| Compound | Space group | Functional | Computed excess of the least direct gap over the band gap by DD-RSH-CAM [eV] |
|---|---|---|---|
| Ga₄Sb₂O₉ | Pbam, no. 55 | DD-RSH-CAM with spin-orbit coupling | 0.08 |
| Sr₄MgTe₅ | R3̄m, no. 166 | DD-RSH-CAM with spin-orbit coupling | 0.69 |
| Sc2BrF5 | P4/mmm | DD-RSH-CAM with spin-orbit coupling | 0.00 |
| α-V₂O₅ | - | DD-RSH-CAM | 0.34 |
| SrAgTeF | P4/nmm | DD-RSH-CAM with spin-orbit coupling | 0.00 |
| ScAlO₃ | R3̄, no. 148 | DD-RSH-CAM | 0.12 |
| CdBeTe₂ | Pna2₁, no. 33 | DD-RSH-CAM with spin-orbit coupling | 0.00 |
| SiPoO4 | I41/amd | DD-RSH-CAM with spin-orbit coupling | 0.05 |
| BeGaAl₂GeN₅ | C222₁, no. 20 | DD-RSH-CAM with spin-orbit coupling | 0.00 |
| MgAl2CS2 | P-3m1 | DD-RSH-CAM | 1.04 |
| Ca₆Bi₂S₉ | C2/c, no. 15 | DD-RSH-CAM with spin-orbit coupling | 0.04 |
| monoclinic ZnSiO₃ pyroxene | - | DD-RSH-CAM with spin-orbit coupling | 0.15 |